{"compound": "hafnium(IV) oxide", "system": "slab model of the (001) surface, thickness ≈ 8 Å, Zr substituted for the outermost Hf", "method": "DFT (PBEsol)", "mean nearest-neighbour distance [Å]": 2.001, "vertical distance between the top and bottom atoms [Å]": 6.398, "separation between a replacement atom and the closest atom in the rest of the thin film [Å]": 1.959}
{"compound": "Ta₃WC₂", "space_group": "P3m1, trigonal", "system": "neutral carbon vacancy (next to 3 Ta and 3 W), 24 atoms/cell", "method": "DFT (PBE)", "electronic DOS in a window of about ±0.4 eV centered on the Fermi energy [states/eV per atom]": 0.489}
{"compound": "PtNiGeSi", "space_group": "Pmn2₁, orthorhombic", "system": "(100)-oriented surface, thickness t = 5.2 Å", "method": "DFT (PBEsol)", "workfunction [eV]": 4.63}
{"compound": "MgBe₃O₄", "space_group": "P3m1, trigonal", "system": "(112̄0)-oriented surface, thickness t = 4.3 Å", "method": "DFT (PBE)", "surface energy [J m-2]": 0.84}
{"compound": "GeSi₂", "space_group": "P3m1, trigonal", "system": "(112̄0)-oriented surface, H-terminated 5.9 Å slab", "method": "DFT (PBE)", "ionization potential (IP) [eV]": 4.76}
{"compound": "ScInN2", "space_group": "Cm", "method": "vdW-DF-cx", "CBM effective mass [m_e]": 0.47}
{"compound": "CdPtF₆", "space_group": "R3̄, rhombohedral", "system": "gallium-for-cadmium substitution, 1 in every 4 substituted", "method": "DFT (PBEsol)", "maximum site-projected spin moment [μ_B]": 0.685}
{"compound": "NiCu₆", "space_group": "C2/m, monoclinic", "system": "(100)-oriented surface, thickness t = 12.6 Å", "method": "PET-OMat-S (machine-learned potential)", "surface energy [J m-2]": 1.65}
{"compound": "1T-TiSe2", "space_group": "P-3m1", "system": "Al substituting for Ti, 1 in 9", "method": "PBE+D3(BJ)", "electronic DOS in a window of about ±0.4 eV centered on the Fermi energy [states/eV per atom]": 0.293}
{"compound": "Zn₂SSe", "space_group": "Pmc2₁, orthorhombic", "system": "(010)-oriented surface, thickness t = 6.7 Å", "method": "PBE0@PBE", "EA [eV]": 3.05}
{"compound": "GeBiSbSe₄", "system": "arsenic-for-selenium substitution (next to 3 Bi and 3 Sb) in a sheet, 1 in every 16 substituted", "method": "DFT (PBE)", "theoretical widest gap in the density of states around EF [eV]": 0.214}
{"compound": "Cd₂SSe", "space_group": "R3̄m, rhombohedral", "system": "neutral sulfur vacancy, 28 atoms/cell", "method": "DFT-LDA", "electronic DOS in a window of about ±0.4 eV centered on the Fermi energy [states/eV per atom]": 0.120}
{"compound": "2H-carborundum", "system": "(101̄0)-oriented surface, H-terminated 10.7 Å slab", "method": "DFT (PBEsol)", "ionization potential (IP) [eV]": 4.93}
{"compound": "cobalt metal", "system": "slab model of the (0001) surface, thickness ≈ 12 Å, Ir substituted for the outermost Co", "method": "DFT (PBEsol)", "net spin moment [μB/atom]": 1.19}
{"compound": "Ti₄Nb₃Al₉", "space_group": "P4/mmm, tetragonal", "system": "neutral niobium vacancy (site 1 of 2), 32 atoms/cell", "method": "DFT-LDA", "remark": "doubtful: the average over energy may be far from the value at the Fermi level itself, and can even change the other way", "electronic DOS in a window of about ±0.4 eV centered on the Fermi energy [states/eV per atom]": 0.666}
{"compound": "HfTiGe₂Si₂", "space_group": "F222, orthorhombic", "system": "(110)-oriented surface, thickness t = 4.3 Å", "method": "DFT (PBEsol)", "workfunction [eV]": 3.70}